Simulation summary

Within r2SCAN molecular dynamics, one impact of a neutral 25 eV Ar atom on tetragonal α-cristobalite SiO2(101) with a surface OCH3 coverage of 4.9 per nm² (normal incidence, aimed 0.1 Å from the highest Si atom, on a line passing 1.24 Å from H 1.9 Å above the top and 1.33 Å from C 0.8 Å above the top, slab at 0 K, depth measured below the host's highest atom, negative above it) (remark: the total energy wasn't well conserved; one trajectory, not a mean) is found to have an E_kin of the projectile at 42.2 fs of 9.50 eV, an E_kin of the projectile at 72.1 fs of 7.40 eV, an E_kin of the projectile at 111.7 fs of 2.23 eV, an E_kin of the projectile at 189.6 fs of 1.96 eV and an E_kin of the projectile at 250 fs of 1.94 eV.